We ran PET-OMat-S (machine-learned potential) on the (10-10) surface of Sr2NiCu (P63/mmc) (3.6 Å film) and found that its surface energy γ is 0.77 J/m2.
When a neutral Mo-on-Al antisite (next to 7 Al, 3 Cu and 2 Mo) in TaMoCuAl8 (Cm) (33-atom cell) is calculated with r²SCAN+SOC, the DOS within ~0.4 eV of EF is 0.318 states/eV per atom.
We ran r2SCAN meta-GGA on a (001)-oriented surface of NbScGe (No. 139) (22.2 Å thick film) and found that its surface energy γ is 1.02 J/m2.
When the (110) surface of Ta3V (Fm-3m) (9.1 Å film) is calculated with r²SCAN+rVV10, the calculated Eg is 0.00 eV.
When a freestanding sheet of MoWTa2O11 (No. 160) (2-layer slab) is calculated with HLE17, the electron effective mass m* is 0.66 m0.
When rhodium at the niobium position in β-Nb2C (1 in every 18 substituted) is calculated with DFT (PBEsol), the DOS within ~0.4 eV of EF is 0.464 states/eV per atom.
We ran DFT (PBEsol) on SnGa3V12 (No. 47) and found that its DOS within ~0.4 eV of EF is 1.346 states/eV per atom.
When a neutral vacancy on the tantalum sublattice (site 2 of 2) in Ta2SnPtSe8 (No. 156) (simulation box of 36 atoms) is calculated with r²SCAN+D3(BJ), the average displacement of first-nearest-neighbor atoms away from the defect site is -0.041 angstrom and the largest host-atom relaxation distance is 0.286 angstrom.
We ran WC on Ga4AgAu3Ba2 (No. 21) and found that its DOS within ~0.4 eV of EF is 0.526 states/eV per atom.
We ran DFT (PBEsol) on a (110)-oriented surface of AuSbTe (No. 15) (12.6 Å thick film) and found that its electron affinity is 4.48 eV.
When CoIr2Mo (No. 38) is calculated with DFT-LDA, the DOS within ~0.4 eV of EF is 0.826 states/eV per atom, the DOS spin polarization near EF is 1.79 % and the maximum spin magnetic moment on a single atom is 0.382 μB.
We ran DFT-LDA on a (110)-oriented surface of Ag2Au6Ge (No. 65) (13.8 Å thick film) and found that its workfunction is 5.21 eV.
When a (10-10)-oriented surface of Al3MnZr3Si2 (No. 189) (22.7 Å thick film) is calculated with N12, the workfunction is 3.41 eV.
We ran HSE06 hybrid DFT on Pd8As2P (No. 12) and found that its calculated Eg is 0.00 eV.
When ordered MgGe0.5Si0.5O3 (No. 9) is calculated with revTPSS, the reciprocal of the direction-averaged inverse hole effective mass is 2.308 m0.
When a (100)-oriented surface of Pt8Ge (No. 139) (16.5 Å thick film) is calculated with r2SCAN meta-GGA, the mean distance to the closest neighbouring atom is 2.654 angstrom, the z_max − z_min of the slab's atomic positions is 15.71 angstrom and the minimum interatomic distance is 2.457 angstrom.
When Br substituting for S (site 2 of 2) in TaS2 (R-3m) (1 in 16) is calculated with r²SCAN+D3(BJ), the cell parameter a is 3.394 angstrom, the unit cell dimension c is 36.09 angstrom, the ⟨d⟩ from the doped site to its 3 NNs is 2.740 angstrom and the relative change in volume per atom is 2.036 %.
We ran HISS on a neutral fluorine interstitial in NiRb2F5 (No. 123) (simulation box of 32 atoms) and found that its calculated width of the largest electronic gap close to EF is 3.470 eV, its calculated energy gap between occupied and unoccupied states is 0.419 eV, its total spin magnetic moment of the cell is 3 μB and its maximum spin magnetic moment on a single atom is 0.961 μB.
We ran MS-B86bl on La4Pd3PtP2As2O4 (Fmm2) (remark: doubtful: it includes the strain energy of another functional's geometry) and found that its mixing energy relative to La2Pd2PAsO2 and La2Pt2PAsO2 in the P4mm structure is -6.095 meV atom⁻¹.
We ran DFT (PBEsol) on the (100) surface of MgMnGe (P4/nmm) (7.7 Å film) and found that its workfunction is 4.28 eV.
We ran r²SCAN+D3(BJ) on a neutral vacancy on the zinc sublattice (site 1 of 7) in ordered Mg0.125Zn0.875S0.625Se0.375 (No. 8) (32-atom cell, μi = μi(pure element)) and found that its formation energy E_f is 4.06 eV.
When GeBiTe3 (No. 162) is calculated with DFT-LDA (remark: doubtful: it includes the strain energy of another functional's geometry), the enthalpy of formation is -0.11 eV atom⁻¹.
We ran DFT (PBEsol) on a neutral vacancy on the silicon sublattice (site 3 of 4) in Si7C5Ge2 (No. 44) (simulation box of 28 atoms) and found that its DOS within ~0.4 eV of EF is 0.127 states/eV per atom.
We ran r2SCAN meta-GGA on BaSr3SeTe3 (Amm2) and found that its reciprocal of the direction-averaged inverse hole effective mass is 0.424 m0, its Voigt–Reuss–Hill shear modulus is 22.36 GPa, its E_Hill is 55.48 GPa, its mixing energy relative to Ba4SeTe3 and Sr4SeTe3 in the Cmmm structure is 5.893 meV atom⁻¹, its ν_VRH is 0.241 and its polycrystalline longitudinal sound velocity is 3.707 km s⁻¹.